We ran PW6B95-D3(BJ)//ωB97X-D3(BJ) on gas-phase silyl group transfer between CoCl2 and SiH2Cl2 producing Co(SiHCl2)Cl and HCl (remark: not checked against measurements; the saddle lies below the separated products) and found that its Δ‡H at 298 K (quartet path, vs. separated reactants) is 124.3 kJ mol⁻¹. When ruthenium interstitial at the 30° Shockley partial in Si in Fd-3m (Burgers vector 1/6⟨112⟩, line along ⟨110⟩, glide plane (111), core structure: glide set, with its core atoms paired along the line, one defect per 15.4 Å of line) is calculated with dielectric-dependent r2SCAN hybrid on r2SCAN geometries (remark: the same calculation in r2SCAN missed its lab check), the defect–dislocation interaction energy at defect charge q = 0, with attraction counted as positive is 0.44 eV. When the reaction Al(CH3CH(CH2)CH3)I* → Al(CH3CH(CH2)CH3)* + I* on Al/Cu-terminated θ-CuAl2(101) is calculated with rev-vdW-DF2 (remark: this method missed its lab check), the intrinsic activation energy of the surface step, from the adsorbed reactant is 0.30 eV. We ran PW6B95-D3(BJ)//ωB97X-D3(BJ) on the gas-phase silylation SiF4 + SiHCl3 → SiCl3SiF3 + HF (remark: not checked against measurements) and found that its heat of reaction ΔH at 298 K is 162.2 kJ mol⁻¹. When a self-supporting film (orientation (101), thickness 1.19 nm) of MoSi2 in I4/mmm (conduction along [1-1-1] at 300 K, slab of 12 atomic layers cleaved to leave Si 0.99 Å above the underlying Mo plane on each face, ordered array of 7.4 F adatoms per nm² on the upper face) is calculated with PBEsol on rescaled r2SCAN geometries (remark: not checked against measurements), the width-normalised ballistic conductance for a chemical potential shift of -0.2 eV is 3.53 G₀/nm, the width-normalised ballistic conductance for a chemical potential shift of -0.1 eV is 3.63 G₀/nm, the width-normalised ballistic conductance for a chemical potential shift of +0.1 eV is 3.42 G₀/nm and the width-normalised ballistic conductance for a chemical potential shift of +0.2 eV is 2.84 G₀/nm. We ran ωB97M-V/SMD//B3LYP-D4 on Ge–O rupture in Ge(GeH3)(OH)2–OGeH3 by HF2⁻ in aqueous medium (cluster model, native GeOx) (3 additional explicit water molecules, 1 M etchant, associative mechanism) (remark: this method missed its lab check) and found that its reactant complex (RC) electronic energy relative to infinitely separated reactants is -58.3 kJ mol⁻¹, its electronic energy of the first transition state (Ge-F bond formation) relative to the separated reactants is -24.1 kJ mol⁻¹, its ΔEel(separated reactants → intermediate adduct) is -40.2 kJ mol⁻¹, its electronic energy of TS2 (Ge-O bond cleavage and H transfer) relative to the separated reactants is -27.6 kJ mol⁻¹ and its E_elec(PC) rel. to isolated reactants is -54.8 kJ mol⁻¹. When gaseous InH(OEt) (name: ethoxohydridoindium) is calculated with binary-encounter-Bethe (BEB) theory on G0W0 levels//ωB97X-D3(BJ) (remark: not checked against measurements), the peak position of the electron-impact ionization cross section is 77 eV. We ran PBEsol on Hf at the Mo(110)/α-quartz SiO2(0001) coincidence interface with O-terminated SiO2 (1 solute per 1.19 nm², 17:6 surface unit cell match, twist angle 4.7°, SiO2 strain -0.9% and -4.3%) (remark: the same calculation in r2SCAN missed its lab check; an idealized interface, with no sites tried inside the SiO2; the partner has distorted; the conductor would break within itself first; the fracture surfaces are metastable; the bare oxygen-rich face may have a lower form) and found that its solute-induced change in the work of separation per solute atom in the Rice-Wang model, solute on the Mo side after fracture (negative = embrittling) is 0.70 eV. We ran HSE06 ΔSCF on an Al atom (bonded to 4 O at 1.71 to 1.72 Å; 2.2 Å from the defect's centre; 1.5 Å into the amorphous Al2O3 from the interface) at an O vacancy (charge +2; 2.0 Å into the amorphous Al2O3 from the interface) in a stack of amorphous ZrO2 on amorphous Al2O3 (remark: atoms' shifts narrowly missed their lab check; one small model of the interface; includes a wider rearrangement of the stack; the frozen core made Al's shifts 12% off in test molecules) and found that its Al 2p binding energy shift relative to the average inside the defect-free amorphous Al2O3 is -0.18 eV. When the aqueous equilibrium [Ru(H2O)6]²⁺ + C10H12N2O8⁴⁻ ⇌ [Ru(C10H12N2O8)(H2O)]²⁻ + 5 H2O (ligand, in any protonation state: ethylenediaminetetraacetate) is calculated with r2SCAN-D4/SMD//B3LYP-D4 with 12 explicit outer waters (remark: the same calculation in ωB97M-V/SMD missed its lab check; the method's mean absolute error on like measurements is 2.9 log units; a structure keeps a stray imaginary mode), the log stability constant (log₁₀ K) at 25 °C is 46.8. When a Ta atom (in H7N3Ta; bonded to 3 N, and to 2 N of the surface) of the adsorbed product of the step N-H* + N-Ta(NH2)4* → (N)2Ta(NH2)3* + NH3 (earlier: TaCl5 binds at N-H and loses Cl as HCl, then NH3 replaces the grafted group's Cl with NH2, releasing HCl (four times)) on NH2/H-terminated AlN(10-10) (one NH2 on each top-layer Al, one H on each top-layer N) (surface coverage 1.08 nm⁻²) is calculated with r2SCAN ΔSCF on r2SCAN+rVV10 geometries (remark: its lab check passed, but had no case like this; one NH2 had gained or lost an atom beforehand, which the equation doesn't show; its calibration, in a metal, may not carry over; the product may have lower forms; less sure for a transition metal in a compound), the binding energy Eb of the tantalum 4f7/2 level with respect to the vacuum level of the surface without adsorbates (calibrated to one measured line) is 28.42 eV. We ran r2SCAN on HSE06 geometries on the point defect Ir_Ti in rutile TiO2 in P42/mnm (charge +2, spin 3/2, about D2h symmetry, nucleus: O with 3 Ti at 1.95 to 1.97 Å, 3.54 Å from the atom with the most spin, mean of 4 alike) and found that its ¹⁷O quadrupole coupling constant is 1.45 MHz and its net spin within the atom's Voronoi cell is 0.012 electrons.